1. amorphous HfO2 on monolayer MoS2, O atom (bonded to 3 Hf at 2.02 to 2.13 Å; 1.8 Å from the defect's centre; 3.3 Å into the amorphous HfO2 from the interface) at an O vacancy (charge +2; 4.2 Å into the amorphous HfO2 from the interface) in a stack: r2SCAN ΔSCF on HSE06+D3(BJ) geometries (remark: atoms' shifts narrowly missed their lab check; one small model of the interface) ΔBE (O 1s, same atom, with defect minus without) 1.10 eV
2. amorphous indium gallium oxide with an atomic In:Ga ratio of 2:1, O atom (neighbours Ga at 1.84 Å (which has 4 O), In at 2.08 Å (5 O), In at 2.19 Å (5 O); 2.13 Å from the defect) at an O vacancy (charge +2; the missing O was bonded to 2 In and 1 Ga; nearest metals Ga at 2.0 Å, In at 2.3 Å, In at 2.6 Å, Ga at 2.9 Å and Ga at 3.7 Å), 1 eV broadening, energy scale calibrated to ZnO's measured peak: r2SCAN with half a core hole (remark: not checked against measurements; a learned potential made the glass) oxygen K-edge photoabsorption cross section at peak 1 of 3 1.01 Mb, X-ray absorption cross-section σ at the 2nd of 3 O K-edge peaks 0.97 Mb, absolute height of the 3rd of 3 oxygen K-edge absorption peaks 0.44 Mb
3. RuO4 adsorbed on α-cristobalite SiO2(101) with 4.9 F per nm², coverage 0.61 per nm², intact: r2SCAN+rVV10 adsorbate charge state from Bader charge analysis (net charge, electron gain negative) 0.00 e, vacuum level shift upon adsorption -0.06 eV
4. 3-atom Zn cluster on the bare NiAl(110) surface, lowest form found, unreacted with the surface: r2SCAN+rVV10 (remark: this method missed its lab check) energy gain per atom on clustering of isolated adatoms (positive if clustering is favourable) 0.06 eV, detachment energy of one atom to an isolated adatom 0.15 eV, formation energy per atom relative to the bulk metal 0.10 eV, mean adsorption energy per atom relative to free atoms (positive = exothermic) 1.58 eV
5. pristine Ru(0001), band of the symmetric C-H stretch of CH3 bonded to Al (one mode per cell) at the reacting site after the step AlMe2(OiPr) → AlMe(OiPr)* + Me*, 1.0 nm² cell: GGA-PBEsol (remark: not checked against measurements; the product may have lower forms) out-of-plane IR intensity per cell 5.5 km/mol
6. a Ga vacancy near the interface of pseudomorphic Al0.5Ga0.5N on GaN(0001), 1.0 Å into the Al0.5Ga0.5N from interface 2, the N face, (000-1), of GaN against Al0.5Ga0.5N, at a site bonded to 4 N: TASK (remark: one site in one model; one charge is only metastable; a broken-symmetry spin state; the same calculation in HSE06 missed its lab check) thermodynamic charge-state transition energy (+1/0) from the valence band top of GaN -0.08 eV
7. Br₂ adsorbed on the clean m-ZrO₂(1̄11) surface, coverage 0.75 per nm², reacted: split into Br (on Zr) and Br (on O and Zr), 1 Br-Br bond opened: rev-vdW-DF2//r2SCAN+rVV10 (remark: not checked against measurements; other products may be lower) adsorption energy of the reacted state relative to the gas-phase molecule (negative if exothermic) -0.88 eV
8. the reaction CHCHCH* → C2H2* + CH* on Co/Si-terminated CoSi2(110): rev-vdW-DF2 (remark: the barrier may be too low, as DFT didn't follow the whole path; a much lower path may exist) C···C distance in the TS, breaking bond 2.43 angstrom, magnitude of the TS imaginary frequency with the slab atoms held fixed 258 cm-1, Bader charge on the adsorbate in the transition state (net) -2.84 e, E_ZPE(TS) − E_ZPE(IS) -0.15 eV
9. gas-phase dissociative electron attachment e⁻ + Mg(OH)(dmap) → Mg(OH)⁻ + dmap, dmap: 1-dimethylamino-2-propoxo: PBE0-D3(BJ)//ωB97X-D3(BJ) (remark: not checked against measurements) thermochemical threshold at 0 K 3.45 eV
10. the aqueous half-reaction [Cu(C4H5NO4)(H2O)2] + e⁻ ⇌ [Cu(C4H5NO4)(H2O)]⁻ + H2O, ligand, in any protonation state: L-aspartate: PBE0-D3(BJ)/SMD//B3LYP-D4 with 12 explicit outer waters (remark: the method's mean absolute error on like measurements is 0.19 V) E° vs SHE -0.07 V
11. cassiterite (SnO₂), N_{O}–Hᵢ center, charge 0, Cs symmetry, atom: the defect's N, with 1 H and 3 Sn as neighbours: r²SCAN Einstein frequency along the stiffest axis (all other atoms fixed) 932 cm-1, Einstein wavenumber along the intermediate principal axis (all other atoms fixed) 728 cm-1, single-atom vibrational frequency in the softest direction with all other atoms frozen 602 cm-1
12. monoclinic HfO₂ (P2₁/c, monoclinic), W_{Hf}–Hᵢ center, net spin 2 μB at charge -1 and 1 μB at charge -2, in a metastable form at charge -1: HISS (remark: such values missed their lab check) Franck–Condon relaxation energy in charge state -1 after a vertical transition from charge state -2 1.74 eV, dimensionless Huang–Rhys coupling constant S for the defect relaxing in charge state -1 from its charge -2 geometry 69, effective vibrational energy ħΩ of the charge -1 state along the -1/-2 configuration coordinate 22 meV, Franck–Condon relaxation energy in charge state -2 after a vertical transition from charge state -1 1.18 eV, dimensionless Huang–Rhys coupling constant S for the defect relaxing in charge state -2 from its charge -1 geometry 44, effective vibrational energy ħΩ of the charge -2 state along the -1/-2 configuration coordinate 22 meV
13. amorphous indium zinc oxide with an atomic In:Zn ratio of 1:2, O atom (bonded to 2 In and 2 Zn; 2.60 Å from the defect) at an O vacancy holding two H (charge 0; as two H on metals; the missing O was bonded to 1 In and 3 Zn; nearest metals Zn at 1.8 Å, In at 1.8 Å, Zn at 2.2 Å, Zn at 2.7 Å and In at 3.2 Å): r²SCAN (remark: such values missed their lab check; a learned potential made the glass) ¹⁷O NMR quadrupolar coupling parameter C_Q -1.59 MHz, EFG asymmetry parameter η 0.62
14. zinc-blende AlN co-doped with 2.08% Si on the cation sublattice and 2.08% C on the anion sublattice, stress-free, one quasi-random Al47SiCN47 cell: DFT-LDA (remark: not checked against measurements) relative energy with respect to the wurtzite phase 44.6 meV per formula unit
15. Y2O3 (Ia-3), bixbyite-type structure, in shear on (011) along [100], other stresses relaxed: GGA-PBEsol true shear stress at a shear strain of 1.4% 1.02 GPa, true shear stress at a shear strain of 3.5% 2.55 GPa, true shear stress at a shear strain of 7% 5.05 GPa, true shear stress at a shear strain of 10.5% 7.47 GPa, true shear stress at a shear strain of 14% 9.74 GPa, true shear stress at a shear strain of 17.5% 11.8 GPa
16. bare Rh(111) surface, surface Rh atom (bonded to 9 Rh, and to In of the adsorbate; 0.1 Å below the adsorbate-free surface's top heavy atom; one of 3 alike) beside intact adsorbed InCl3, coverage 1.01 per nm²: RPBE ΔSCF on r2SCAN+rVV10 geometries (remark: its lab check passed, but had no case like this; at best metastable, as a reacted form is lower) EB(Rh 3d5/2) (EF = 0, calibrated to one experimental line) 306.73 eV, rhodium 3d5/2 core-electron binding energy shift (ΔCEBE) from the same level in the substrate -0.49 eV